{"compound": "Y2Cu5Zn12", "space_group": "R-3m", "method": "r2SCAN", "L* value": 81, "CIE a*": 7, "color parameter b*": 13, "colour coordinate C* (CIELAB)": 15}
{"compound": "scandium manganese germanide Sc₂MnGe₂", "space_group": "P4/mbm", "method": "r2SCAN", "L* value": 71, "CIE a*": 0.00, "color parameter b*": 0.00, "colour coordinate C* (CIELAB)": 0.00}
{"compound": "intermetallic Sc₅Mg₂Rh₂In", "space_group": "P4/mbm", "method": "r2SCAN", "L* value": 76, "CIE a*": 1, "color parameter b*": 4, "colour coordinate C* (CIELAB)": 4}
{"compound": "Sc₃Sb₂S", "space_group": "P-3m1", "method": "r2SCAN", "L* value": 71, "CIE a*": 1, "color parameter b*": 3, "colour coordinate C* (CIELAB)": 3}
{"compound": "intermetallic Ba₂Mg₅In₃", "space_group": "P-4m2", "method": "r2SCAN", "L* value": 80, "CIE a*": 2, "color parameter b*": -3, "colour coordinate C* (CIELAB)": 4}
{"compound": "intermetallic Ca₃Ga₈Al₃", "space_group": "Immm", "method": "r2SCAN", "L* value": 84, "CIE a*": 0.00, "color parameter b*": -2, "colour coordinate C* (CIELAB)": 2}
{"compound": "PdP₃ (palladium triphosphide)", "space_group": "Im-3", "method": "r2SCAN", "L* value": 79, "CIE a*": -4, "color parameter b*": 4, "colour coordinate C* (CIELAB)": 6}
{"compound": "Ti₆CON", "space_group": "P4₂nm", "method": "r2SCAN", "L* value": 76, "CIE a*": 0.00, "color parameter b*": 1, "colour coordinate C* (CIELAB)": 1}
{"compound": "thallium rhodium bromide Tl₂RhBr₆", "space_group": "Fm-3m", "method": "r2SCAN+rVV10", "L* value": 56, "CIE a*": -3, "color parameter b*": -6, "colour coordinate C* (CIELAB)": 6}
{"compound": "MgNi3Sn3", "space_group": "R-3", "method": "r2SCAN", "L* value": 79, "CIE a*": -5, "color parameter b*": 9, "colour coordinate C* (CIELAB)": 10}
{"compound": "intermetallic CoGa₂Al₆", "space_group": "Immm", "method": "r2SCAN", "L* value": 80, "CIE a*": -2, "color parameter b*": -8, "colour coordinate C* (CIELAB)": 8}
{"compound": "V6AuAl", "space_group": "Pm-3", "method": "r2SCAN", "L* value": 82, "CIE a*": -1, "color parameter b*": 2, "colour coordinate C* (CIELAB)": 2}
{"compound": "lithium actinium silver germanide LiAcAgGe₂", "space_group": "I-4m2", "method": "r2SCAN", "L* value": 70, "CIE a*": 1, "color parameter b*": -1, "colour coordinate C* (CIELAB)": 1}
{"compound": "CrNiRuGa", "space_group": "F-43m", "method": "r2SCAN", "L* value": 80, "CIE a*": -6, "color parameter b*": 3, "colour coordinate C* (CIELAB)": 7}
{"compound": "CuZn3", "space_group": "Pmmn", "method": "r2SCAN", "L* value": 80, "CIE a*": -6, "color parameter b*": -9, "colour coordinate C* (CIELAB)": 11}
{"compound": "IrLaPH", "space_group": "P4/nmm", "method": "r2SCAN", "L* value": 73, "CIE a*": 1, "color parameter b*": 3, "colour coordinate C* (CIELAB)": 3}